Computed values

With PBE0-D3(BJ)/SMD//B3LYP-D4, we obtain for the aqueous reaction H3PO4 + C6H10O3Si2 (SMILES O[Si](O)(O[SiH3])c1ccccc1) → C6H9O6PSi (SMILES O=P(O)(O)O[Si](O)(O)c1ccccc1) + SiH3(OH) (undissociated molecules at 1 mol/L in pure water, no explicit solvent) (remark: checked against only a few measurements) a reaction free energy at 25 °C of 7.7 kJ/mol.

With r2SCAN+rVV10, we obtain for one adsorbed Ta atom on an Pd(100) substrate (remark: this method missed its lab check on barriers; the adatom is metastable, as it's lower once it enters or rearranges the surface; the program warned about an electronic state; the slab's magnetism may be an artefact) a surface migration energy by the hopping mechanism, easiest direction of 2.033 eV.

With r2SCAN+rVV10, we obtain for a C atom (in CH3; bonded to 3 H, and to 3 Mo of the surface) of reacted SiMe3F (split into C2H6FSi (on Mo) and CH3 (on Mo)) on uncovered (110) face of molybdenum (coverage 0.89 per nm²) (remark: other products may be lower) a shortest C–H bond length of 1.09 Å, a longest C-H bond distance of 1.14 Å, a shortest adsorbate–surface C–Mo distance of 2.36 Å, a maximum C–Mo bond distance to the substrate of 2.38 Å and a vertical offset Δz from the highest non-H atom of the pre-adsorption surface of 1.8 Å.

Calculations on a Ba dopant on a Zn site (Ba_Zn) in ordered inverse spinel Zn₂SnO₄ (space group P4₁22, tetragonal) (on the 4c site with 4 O neighbours at a mean 1.99 Å, in the growth that favours it most, with chemical potentials relative to the elements of -5.59 eV for Ba and -2.18 eV for Zn) with r2SCAN with HSE06 band edges (remark: not converged with the cell's size; not checked against measurements) yield a formation energy E_f of the defect with charge 0 for a Fermi level at the top of the valence band of 2.06 eV and an E_form (EF at midgap) of 2.06 eV.

With rev-vdW-DF2, we obtain for the transition state for diffusion of S into the stepped Rh(211) surface (1.4 S atoms/nm², between its most stable site up to 2.15 Å deep and that 2.15 to 4.3 Å deep) (remark: the saddle leads to a state with a displaced host atom) a Δz of S from the topmost clean-surface atoms (positive outward) of -3.45 Å, a nearest-neighbor S–Rh distance of 2.12 Å and a S Bader charge of -0.15 e.

Calculations on an In atom (bonded to 5 O; to 6 O without the defect; 3.21 Å from the defect) at interstitial H (charge +1; as a hydroxyl; nearest metals Zn at 2.4 Å, Zn at 2.4 Å, Zn at 2.5 Å, In at 2.7 Å and Zn at 2.8 Å) in a-InGaZnO (In:Ga:Zn = 1:1:2) with r2SCAN (remark: not checked against measurements; a learned potential made the glass; includes a lasting rearrangement of the glass; without the cell's charged background, about 0.2 eV higher per unit of positive charge; with the core hole its sign may differ) yield a ΔEB(In 1s, initial state) with respect to the pristine-film In average of -0.32 eV and an initial-state chemical shift of the In 1s XPS binding energy from the same atom's defect-free value of -0.04 eV.

Calculations on BaTiO₃ in the perovskite structure with 2 Sr and 2 Zr substituting for Ba and Ti, respectively, per 8 f.u. (one quasi-random cell, stress-free, space group Cm, pseudocubic axes a ≤ b ≤ c) with LDA (remark: not checked against measurements; the cell is polar, so this may be a frozen ferroelectric's response; its symmetry isn't settled; includes local shifts around the defects) yield an ionic polarization calculated from formal charges of 20.6 μC/cm2.

With DD-r2SCAN + one-dimensional multiphonon theory with HSE06 coupling, we obtain for an Ir dopant on a Ga site (Ir_Ga) in zinc-blende GaAs (net spin 0 μB at charge +2 and 1 μB at charge +1) (remark: such values missed their lab check badly, and real capture can be far faster) a direct non-radiative multiphonon capture cross-section for holes at 300 K, defect initially in charge state +1 of 2.9e-15 cm².

Calculations on a C atom (bonded to 3 H and C) of intact adsorbed acetic acid on amorphous HfO2 with 6.7 F per nm² (coverage 0.84 per nm²) with PBEsol ΔSCF on r2SCAN+rVV10 geometries (remark: not checked against measurements; one small patch, and a learned potential made the glass; the surface is metastable, as it has a lower form; at best metastable, as a reacted form is lower; a bond of the surface opens) yield a C 1s binding energy minus that of C bonded to 3 H and C in gaseous AcOH of -0.05 eV.

Calculations on γ-InSe (R3m) doped with Cl on 2% of the Se sites (3.4×10²⁰ cm⁻³) (bulk layered crystal, periodic array of neutral dopants, site beside 3 In (in its layer's upper half, along z), at the undoped r2SCAN+rVV10 lattice, no spin-orbit coupling) with r2SCAN on r2SCAN+rVV10 geometries (remark: not checked against measurements) yield a Fermi energy measured from the bottom of the conduction band for rigid filling of the undoped host bands with as many electrons of 0.726 eV and a D(EF) for rigid bands of the pure host at matched electron density of 3.5e+21 per eV per cm³.

Calculations on an F atom (bonded to Al of the surface) of reacted BF3 (split into BF2 (on Al and N) and F (on Al)) on clean AlN(10-10) surface (coverage 1.08 per nm²) with PBEsol ΔSCF on r2SCAN+rVV10 geometries (remark: not checked against measurements; other products may be lower) yield a F 1s binding energy minus that of F bonded to B in gaseous BF₃ of -5.52 eV.

Calculations on antipolar orthorhombic (Pbca) ZrO2 with La on 6.25% of the cation sites and H on 3.12% of the anion sites (stress-free, one quasi-random Zr30La2O62H2 cell) with r2SCAN+rVV10 yield a mean net Bader charge of La of 2.12 e, a mean net Bader charge of Zr of 2.68 e, a mean net Bader charge of O of -1.34 e and a mean net Bader charge of H of -0.63 e.

With rev-vdW-DF2//r2SCAN+rVV10, we obtain for the reaction Ga(HCOO)2* + F* → Ga vacancy + GaF(HCOO)2(g) at a top Ga atom (originally bonded to 5 F) on non-crystalline GaF₃ (1.39 nm² cell) (remark: not checked against measurements; one site of one small amorphous model) an energy required for desorption of the etch product of 2.51 eV.

Calculations on a PKA on the Ga sublattice of ordered In₀.₅Ga₀.₅As (CuAu-ordered zinc blende structure, bonded to 4 As, 144-atom cell at 0 K, kicked about 3° off [100], 51° from pointing at a bonded neighbour, on a line that passes 1.9 Å from the As atom 4.5 Å ahead, one trajectory after a recoil of 17.2 eV) with r2SCAN molecular dynamics yield an excess potential energy over the defect-free crystal at t = 6.22 fs of 0.74 eV, an excess potential energy over the defect-free crystal at t = 7.89 fs of 1.14 eV, an excess potential energy over the defect-free crystal at t = 11.29 fs of 2.08 eV, an excess potential energy over the defect-free crystal at t = 18.45 fs of 3.73 eV, an excess potential energy over the defect-free crystal at t = 26.06 fs of 4.18 eV and an excess potential energy over the defect-free crystal at t = 39.85 fs of 4.27 eV.

Calculations on an O atom (bonded to 1 Ga and 3 Zn; 2.74 Å from the defect) at an O vacancy (charge 0; the missing O was bonded to 1 In, 1 Ga and 1 Zn; nearest metals Ga at 1.7 Å, Zn at 1.8 Å, Zn at 2.6 Å, In at 2.9 Å and Ga at 3.7 Å) in a-InGaZnO (In:Ga:Zn = 2:1:2) with LAK on r2SCAN geometries (remark: such values missed their lab check; a learned potential made the glass) yield a nuclear quadrupole coupling constant C_Q of ¹⁷O of -3.78 MHz.

With r2SCAN, we obtain for an O atom (bonded to 1 In, 1 Ga and 1 Zn at 1.83 to 2.15 Å) (the higher in coupling of 2 such) in amorphous InGaZnO4 (cooled at 3 K/ps) (defect-free, quenched sample 6) (remark: such values missed their lab check; a learned potential made the glass) a nuclear quadrupole coupling constant C_Q of ¹⁷O of 5.41 MHz and an asymmetry parameter η of the electric field gradient tensor of 0.58.

Calculations on N on O's site in hexagonal La2O3 (space group P-3m1) (net spin 1 μB at charge +4 and 2 μB at charge +3, in a metastable form at charge +4) with DD-r2SCAN (remark: may be a broken-symmetry spin state; one charge is never the lowest (negative U); the host also self-traps holes; such barriers missed their lab check, and real ones can be far lower) yield a ΔEb for hole capture, q = +3 (classical, from potential energy curves along the configuration coordinate) of 0.03 eV and a ΔEb for h⁺ capture (Marcus), initial charge state +3 of 0.03 eV.

With HSE06, we obtain for C_Al defect near the interface between amorphous Al₂O₃ and the amorphous InGaZnO₄ beneath it (0.1 Å into the amorphous Al2O3 from interface 2, at a site bonded to 4 O) (remark: one site in one model; shallow levels aren't counted; includes a wider rearrangement of the stack) a stable defect charge from VBM to CBM of amorphous InGaZnO₄ of 1 e.

Calculations on a defect pair of a C dopant on a Si site and a Ge dopant on a Si site (C_Si–Ge_Si) in α-quartz SiO₂ (space group P3₂21, trigonal) (in its lowest form at each charge) with DD-r2SCAN (remark: the supercell may bias an open shell's anisotropy; not checked against measurements) yield a lowest principal value of the defect elastic dipole, q = +1, Fermi energy at the valence-band maximum (expansion positive) of -6.2 eV, an elastic dipole tensor, middle principal component, q = +1, EF at VBM, positive if the defect expands the lattice of -5.1 eV and a largest eigenvalue of the defect force-dipole tensor at charge +1, with the Fermi level at the valence band edge (positive when the defect expands the lattice) of 2.3 eV.

Calculations on off-center B on V's site in VSi2 (space group P6222) with RPBE (remark: not checked against measurements; only metastable, as the same atoms are lower as a pair) yield a defect formation energy relative to the lowest-energy B site at the Si-rich limit where a native defect becomes spontaneous of 0.80 eV.

Calculations on Cu on Si's site near the interface of pseudomorphic Si0.75Ge0.25 on Si(001) (2.0 Å into the Si0.75Ge0.25 from interface 1, at a site bonded to 4 Si) with HISS (remark: one site in one model; one charge is only metastable) yield a +1/0 trap level above the Si₀.₇₅Ge₀.₂₅ valence band edge of -0.01 eV and a -2/-3 trap level above the Si₀.₇₅Ge₀.₂₅ valence band edge of 1.32 eV.

With r2SCAN with HSE06 band edges, we obtain for Re on Hf's site in HfZrO4 (space group Cmmm) (in the growth that favours it most, with chemical potentials relative to the elements of 0 eV for Re and -6.48 eV for Hf) (remark: the host itself is unstable; the chemical potentials are unsure; not checked against measurements) a formation energy E_f of the defect with charge -3 for a Fermi level at the top of the valence band of 14.73 eV and an E_form (EF at midgap) of 0.73 eV.

Calculations on the reaction Hf* + F* + HCOOH(g) → Hf(HCOO)* + HF(g) at a top Hf atom (originally bonded to 6 F) on non-crystalline HfOF₂ (1.39 nm² cell) with rev-vdW-DF2//r2SCAN+rVV10 (remark: not checked against measurements; one site of one small amorphous model) yield a reaction energy of the ligand uptake step of -0.19 eV.

With LAK on r2SCAN geometries, we obtain for α-Ga2O3 (R-3c) with Nb on 1.56% of the Ga sites (6.5×10²⁰ cm⁻³) (periodic array of neutral dopants, at the undoped r2SCAN lattice, no spin-orbit coupling) (remark: the same calculation in HSE06 missed its lab check; dopant states pin the Fermi level, so the carrier count is an estimate) a calculated change in Eg with doping (host-like valence edge to host-like conduction edge) of 0.070 eV.